Simulation summary

HfTi2TaSi4 (Pmmm), at 16 GPa by GGA-PBE → theoretical band-gap energy 0.00 eV
monoclinic TiGeSi (P2), at 8 gigapascals by RPBE → theoretical band-gap energy 0.00 eV